Crystal  System  Method  Remark  0 K thermochemical threshold energy [eV]
gas-phase ion-pair formation e⁻ + Ru(allyl)Cl(CO)3 → Ru(allyl)Cl(CO)2⁻ + CO⁺ + e⁻  -  ωB97M-V//ωB97X-D3(BJ)  not checked against measurements  13.71
dissociative (e,2e) reaction of gas-phase CFCl2I leading to neutral CCl2I and the F⁺ ion  -  ωB97M-V//ωB97X-D3(BJ)  -  21.88
gas-phase dissociative electron attachment e⁻ + CrO2HEt → Cr(O)HEt⁻ + O  -  CCSD(T)//ωB97X-D3(BJ)  not checked against measurements; some of this molecule's thresholds have a large triples correction  4.21
electron-attachment-induced cleavage of vapor-phase SnH2(AsH3) into neutral SnH(AsH3) and the atomic hydrogen anion  -  ωB97M-V//ωB97X-D3(BJ)  not checked against measurements  1.94
the gas-phase dissociative electron attachment e⁻ + InCpMe → InMe + Cp⁻  -  ωB97M-V//ωB97X-D3(BJ)  not checked against measurements  -0.63
production of OAc⁻ plus Ru(OAc)2 by dissociative attachment of a free electron to vapor-phase Ru(OAc)3  -  B2GP-PLYP-D3(BJ)//ωB97X-D3(BJ)  not checked against measurements  0.12
gas-phase dissociative electron attachment e⁻ + InH3(PMe3) → InH3⁻ + PMe3  -  CCSD(T)//ωB97X-D3(BJ)  not checked against measurements  0.31
the gas-phase dissociative ionization e⁻ + ZrCl2I → ZrClI⁺ + Cl + 2 e⁻  -  B2GP-PLYP-D3(BJ)//ωB97X-D3(BJ)  not checked against measurements  12.33
dissociative (e,2e) reaction of gas-phase OsF5 leading to neutral OsF4 and the F⁺ ion  -  B2GP-PLYP-D3(BJ)//ωB97X-D3(BJ)  not checked against measurements; a ground state's spin is unsure  20.51
dissociative electron capture by gaseous TeHI to give TeI⁻ and atomic hydrogen  -  B2GP-PLYP-D3(BJ)//ωB97X-D3(BJ)  not checked against measurements  0.12
gas-phase ion-pair formation e⁻ + SnMe3(SiCl3) → SnMe3⁺ + SiCl3⁻ + e⁻  -  ωB97M-V//ωB97X-D3(BJ)  not checked against measurements  6.33
gas-phase dissociative electron attachment e⁻ + SiF3(OPh) → SiF2(OPh)⁻ + F  -  r²SCAN-D4//ωB97X-D3(BJ)  not checked against measurements  4.64
gas-phase dissociative ionization e⁻ + AlMe2(hfac) → AlMe2⁺ + hfac + 2 e⁻  hfac: hexafluoroacetylacetonato  B2GP-PLYP-D3(BJ)//ωB97X-D3(BJ)  not checked against measurements  12.26
gas-phase dissociative attachment (e + SiCl2(PH3) → PH3 + SiCl2⁻)  -  ωB97M-V//ωB97X-D3(BJ)  not checked against measurements  -0.82
gas-phase electron-impact dissociative ionization e + W(CO)2(N2) → W(CO)(N2)⁺ + CO + 2e  -  CCSD(T)//ωB97X-D3(BJ)  not checked against measurements; a large triples correction  9.16
the gas-phase dissociative electron attachment e⁻ + AlFCl2 → AlFCl + Cl⁻  -  r²SCAN-D4//ωB97X-D3(BJ)  not checked against measurements  1.32
dissociative attachment (e + SeI → Se + I⁻, gas phase)  -  B2GP-PLYP-D3(BJ)//ωB97X-D3(BJ)  not checked against measurements  -0.98
gas-phase dissociative ionization e⁻ + IrCp(CO)(NCMe) → Ir(CO)(NCMe) + Cp⁺ + 2 e⁻  NCMe: acetonitrile  r²SCAN-D4//ωB97X-D3(BJ)  not checked against measurements  11.24
the gas-phase ion-pair formation e⁻ + HfCl4(C2H4) → HfCl4⁻ + C2H4⁺ + e⁻  -  r²SCAN-D4//ωB97X-D3(BJ)  not checked against measurements  9.22
the gas-phase dissociative electron attachment e⁻ + PdCl → Pd + Cl⁻  -  B2GP-PLYP-D3(BJ)//ωB97X-D3(BJ)  not checked against measurements  -0.75
gas-phase ion-pair formation e⁻ + Co(C2Me2)(CO)(NO) → Co(CO)(NO)⁻ + MeC≡CMe⁺ + e⁻  C2Me2: 2-butyne  r²SCAN-D4//ωB97X-D3(BJ)  not checked against measurements  9.63
the gas-phase ion-pair formation e⁻ + PCl2 → PCl⁺ + Cl⁻ + e⁻  -  ωB97M-V//ωB97X-D3(BJ)  not checked against measurements  8.85
the gas-phase dissociative electron attachment e⁻ + PCl2Br → PCl2⁻ + Br  -  ωB97M-V//ωB97X-D3(BJ)  not checked against measurements  0.95
gas-phase electron-impact dissociative ionization e + Zr(NH2)3 → Zr(NH2)2⁺ + NH2 + 2e  -  CCSD(T)//ωB97X-D3(BJ)  not checked against measurements  10.57